Calculated properties

| crystal | space group | case | method | remark | ionization energy [eV] |
|---|---|---|---|---|---|
| Ca2MnBr6 | - | neutral vacancy on the calcium sublattice (V_Ca) in a sheet, periodic cell with 27 atoms | DFT-r2SCAN | - | 7.06 |
| nickel(IV) oxide | R-3m | atomically thin sheet, 3-layer-thick film | rVV10 | - | 8.13 |
| RbICl | P-1 | (100) surface, 18.3 Å film | DFT (LDA) | - | 5.49 |
| (110) BaPdO3 surface | C2/m | slab thickness = 9.7 Å | HISS+SOC | - | 5.67 |
| NaBeP | P4/nmm | (100) surface, 5.6 Å film | WC | - | 3.79 |
| HfS2Cl2 | C2/m | atomically thin sheet, layer number N = 1 | HSE06+D3 | - | 6.78 |
| (100) K2PdS2 surface | Pbam | slab thickness = 10.2 Å | DFT-HSE06 | - | 4.32 |
| (001) lutetium sesquitelluride surface | Fddd | slab thickness = 18.9 Å | DFT-r2SCAN | - | 5.13 |
| BaMgAsF | - | (100)-oriented film, film thickness ~11 Å, plane indexed on the ordered lattice, Sb replacing the outermost As atoms | HLE16 | - | 4.19 |
| (010) SrCa5S6 surface | C2/m | slab thickness = 18.1 Å | DFT-HSE06 | - | 5.07 |
| (11-20) lanthanum cobalt manganese oxide surface | R-3 | slab thickness = 10.9 Å | DFT-HSE06 | - | 5.98 |
| (001) strontium tellurate surface | C2/c | slab thickness = 6.2 Å | DFT-r2SCAN | - | 6.40 |
| BaCu2S2 | Pnma | (001) surface, 15.3 Å film | DFT-PBEsol | - | 2.85 |
| Y2VAsO8 | I-4m2 | (100) surface, 7.1 Å film | EV93 | - | 6.86 |
| (11-20) In4P3As surface | R3m | slab thickness = 6.3 Å | DFT-HSE06 | - | 5.53 |
| (010) GaAl2PSb2 surface | Cm | slab thickness = 10.5 Å | HSEsol | - | 5.43 |
| Rb2Au2SeTe | Amm2 | (010) surface, 7.0 Å film | DFT-PBEsol | doubtful: the cells may differ in a second way, such as a distortion that only some of them made, so their differences needn't come from the stated change | 4.56 |
| (100) K2MgSnTe4 surface | I-42m | slab thickness = 8.6 Å | DFT-r2SCAN | - | 5.82 |
| (010) BeHg5Te6 surface | Cm | slab thickness = 13.5 Å | HSEsol | - | 5.37 |
| (110) GaAlNP surface | Pmc21 | slab thickness = 15.2 Å | DFT (LDA) | - | 5.31 |
| (100) copper(II) tantalate surface | P-1 | slab thickness = 7.3 Å | DFT-HSE06 | not the ground state | 7.41 |
| Zr2Sn3S7Se3 | Cm | atomically thin sheet, layer number N = 1 | r2SCAN+D3(BJ) | - | 6.56 |
| (010) lead(IV) oxide surface | Pnnm | slab thickness = 12.5 Å | DFT-PBEsol | - | 7.67 |
| (010) BaSn5Te6 surface | C2/m | slab thickness = 13.6 Å | r2SCAN+SOC | - | 4.90 |